Computed values

We ran r2SCAN+rVV10 on a Ru atom (bonded to 4 O, and to Co of the surface) of intact adsorbed RuO4 on clean Si-Co-Si trilayer-terminated CoSi₂(111) (surface concentration Γ = 0.91 nm⁻²) (remark: partly dissociated, with a bond stretched by over 18%; may be in another magnetic state; at best metastable, as a reacted form is lower; a bond of the surface opens) and found that its shortest bond length Ru-O is 1.97 Å, its longest bond length Ru-O is 2.00 Å, its bond length Ru-Co (to the surface) is 2.41 Å and its height above the adsorbate-free surface's top heavy atom is 1.6 Å.